Calculated properties

At the r2SCAN+rVV10 level, Li4O5S in #216 shows a density of 1.99 g/cm³, an energy above competing phases of 81 meV/atom and a cohesive energy of 4.35 eV/atom.

According to r2SCAN, CsGaO6Si2 in #20 has a density of 3.53 g/cm³, an energy above competing phases of 28 meV/atom and a cohesive energy of 5.69 eV/atom.

According to r2SCAN, ZrCd in P4/nmm has a density of 7.75 g/cm³, an energy above competing phases of 10 meV/atom, a cohesive energy of 3.51 eV/atom and a states at Fermi level of 0.70 per eV per atom.

According to PBEsol, HfRh2Cd in Fm-3m has a density of 12.80 g/cm³ and a states at Fermi level of 0.24 per eV per atom.

At the r2SCAN level, RbSeO2F in Cc shows a density of 3.87 g/cm³, an energy above competing phases of 5 meV/atom and a cohesive energy of 3.62 eV/atom.

At the r2SCAN level, BrLuO in #129 shows a density of 7.38 g/cm³, an energy above competing phases of 16 meV/atom and a cohesive energy of 5.97 eV/atom.

At the r2SCAN+rVV10 level, Mg3PbSe4 in #221 shows a density of 5.37 g/cm³, a cohesive energy of 3.57 eV/atom and a states at Fermi level of 0.015 per eV per atom.

According to r2SCAN+rVV10, B2K8O8 in #12 has a density of 2.42 g/cm³, an energy above competing phases of 48 meV/atom and a cohesive energy of 4.27 eV/atom.

At the r2SCAN+rVV10 level, Al2CaTe4 in #166 shows a density of 4.37 g/cm³, an energy above competing phases of 73 meV/atom and a cohesive energy of 3.67 eV/atom.

At the r2SCAN level, Ge2S7Sr7Te2 in #31 shows a density of 4.13 g/cm³, an energy above competing phases of 20 meV/atom, a cohesive energy of 4.44 eV/atom and a states at Fermi level of 0.00 per eV per atom.

According to r2SCAN+rVV10, Ba4ClISb2 in #166 has a density of 4.73 g/cm³, an energy above competing phases of 44 meV/atom and a cohesive energy of 3.96 eV/atom.

According to r2SCAN, BeO6Si2Zn in #5 has a density of 3.09 g/cm³ and a cohesive energy of 5.89 eV/atom.